[r2SCAN] GdIr in P63/mmc: ΔHf = -0.78 eV atom⁻¹
[r2SCAN] Ti5Pt3 in No. 115: minimum optical phonon frequency ω_min at the Γ point (imaginary modes negative) = 97.61 cm-1
[HSE06] Be3MgSeTe3 in No. 160, uniaxial [0001] strain of -1.6%: cell volume per atom = 23.2 A^3/atom
[LDA] Nb3WO6 in No. 146: cell volume per atom = 10.9 A^3/atom
[SG4] Ge5Si3 in No. 8: ΔHf = 0.02 eV atom⁻¹
[rVV10] HfPt2Se5Te in No. 8: ΔHf = -0.58 eV atom⁻¹
[HISS] VRu2Ga in Fm-3m (remark: doubtful): calculated band gap Eg = 0.54 eV
[optB88-vdW] Zn4SSe3 in Pmmm: density of states N(E) averaged over approximately EF ± 0.2 eV = 0.332 states/eV per atom